{"formula": "a-SiO2 terminated by OH at an areal density of 4.1 nm⁻²", "case": "band of the symmetric Si-O stretch of O bonded to two Si (mixed with the rock of CH3 bonded to Si; motion of the slab's own bonds; 2 modes per cell) at the reacting site after the step O-H* + O-SiMe2(NMe2)* → (O)2SiMe2* + HNMe2 (earlier: SiMe2(NMe2)2 binds at O-H and loses NMe2 as HNMe2), simulation cell of 1.5 nm²", "xc": "PBEsol", "remark": "one small patch, and a learned potential made the glass; the product may have lower forms", "d_avg of the bonds involved in the stretching mode [angstrom]": 1.666}